Calculated properties

Ta3TiVC5 [No. 160], neutral tantalum monovacancy (site 2 of 3), simulation box of 40 atoms by PBEsol => average DOS within approximately ±0.4 eV of the Fermi level 0.336 states/eV per atom
ScNi2Al3 [No. 194], gold dopant on a nickel site, 1/16 substitution by PBEsol => average DOS within approximately ±0.4 eV of the Fermi level 0.432 states/eV per atom
omega-phase titanium, palladium on a lattice site (11-fold site), 1/36 substitution by mBEEF => average DOS within approximately ±0.4 eV of the Fermi level 1.112 states/eV per atom
La2AgIr3Ge4 [No. 21], neutral germanium on the iridium site (4-fold site), simulation box of 30 atoms by vdW-DF-C09 => average DOS within approximately ±0.4 eV of the Fermi level 0.529 states/eV per atom
Y6GaAs2Se3 [No. 12], neutral gallium self-interstitial, simulation box of 36 atoms by PBEsol (remark: doubtful: it relaxed to a cell whose proportions differ from the given one's by over 8%) => average DOS within approximately ±0.4 eV of the Fermi level 0.345 states/eV per atom
Ti7Al6 [No. 166] by PBEsol => average DOS within approximately ±0.4 eV of the Fermi level 0.850 states/eV per atom
HfW2TiSi4 [No. 6], tantalum dopant on a titanium site, 1/4 substitution by r2SCAN => average DOS within approximately ±0.4 eV of the Fermi level 0.352 states/eV per atom
CaPt4Ga6 [No. 187], mercury dopant on a gallium site (5-fold site), 1/18 substitution by PBEsol => average DOS within approximately ±0.4 eV of the Fermi level 0.367 states/eV per atom
Zr2VAl3 [No. 166] by HSEsol => average DOS within approximately ±0.4 eV of the Fermi level 0.616 states/eV per atom
La9ScSn2 [P4/mmm], In substituting for Sn, 1 in 4 by HSE06 => average DOS within approximately ±0.4 eV of the Fermi level 1.057 states/eV per atom
D019 Mn3Ge, iridium dopant on a germanium site, 1/6 substitution by LDA => average DOS within approximately ±0.4 eV of the Fermi level 1.544 states/eV per atom, near-E_F spin polarization 1.39 %, net spin magnetization integrated over the cell 37.16 μ_B, max. atomic spin moment m_s 2.216 μ_B
Pt5TlAs [No. 123] by optB88-vdW => average DOS within approximately ±0.4 eV of the Fermi level 0.257 states/eV per atom